First-principles data

Compound; Space group; Method; Mean spins with what they induce (Ag) [μB]
Ag2Cs3F9Sc; P-3m1; r²SCAN; 0.50